At the HSE level, tetragonal WPt2Cu in P4/mmm, #123 (biaxially strained by -1.5% in the (100) plane) shows a density of states within about 0.2 eV of the Fermi level of 0.287 states/eV per atom, a mean Fermi velocity of 7.603 10⁵ m/s, an energy relative to the unstrained cell of 10.01 meV/atom and a mean in-plane stress, positive in tension of -7.524 GPa.